DFT results

With rev-vdW-DF2, we obtain for nitrogen interstitial in the subsurface region of TaSi2(10-12) (Si-terminated) (1.0 N atoms/nm², lowest-energy site 2.15–4.3 Å below the surface) a vertical position of N above the clean surface's outermost atoms of -3.31 angstrom, a r(N–nearest Si) of 1.77 angstrom and a net charge on nitrogen (Bader partitioning) of -2.05 e.

With rev-vdW-DF2, we obtain for N in place of one Si atom 5.4 Å below the Si-terminated C49-TiSi2(021) surface (axes a < c < b, N relaxes off the site) (remark: the real surface would probably be partly covered by its own adatoms) a vertical position of N above the clean surface's outermost atoms of -5.68 angstrom, a deviation of the nitrogen atom from the regular lattice position of 1.94 angstrom, a r(N–nearest Si) of 1.85 angstrom, a r(N–nearest Ti) of 1.94 angstrom, a net charge on nitrogen (Bader partitioning) of -1.87 e and a greatest distance moved by a host atom of 0.30 angstrom.